Calculated properties

- La4Pt3 (space group I-43d): DFT-PBEsol current spin polarisation (positive for majority spin) 0.0 %
- Ge6La2Zn (space group Amm2): DFT-r2SCAN current spin polarisation (positive for majority spin) 0.0 %, smallest principal value of the plasma frequency tensor 2.00 eV, maximum plasma frequency over all directions 4.41 eV, ρλ 25.8 10⁻¹⁶ Ω m², ρ0λ along the optimal transport axis 17.8 10⁻¹⁶ Ω m², resistivity times electron mean free path along the axis where the product is largest 60.7 10⁻¹⁶ Ω m²
- Cl2Rh4Ru2Y7 (space group I4/mmm): r2SCAN+rVV10 current spin polarisation (positive for majority spin) 0.0 %, RMS Fermi velocity vF,rms 5.29 10⁵ m/s, smallest principal value of the plasma frequency tensor 0.27 eV, ρλ 25.9 10⁻¹⁶ Ω m², ρ0λ along the optimal transport axis 17.4 10⁻¹⁶ Ω m², maximum plasma frequency over all directions 4.05 eV
- Ni2SnY2 (space group Immm): DFT-r2SCAN current spin polarisation (positive for majority spin) 0.0 %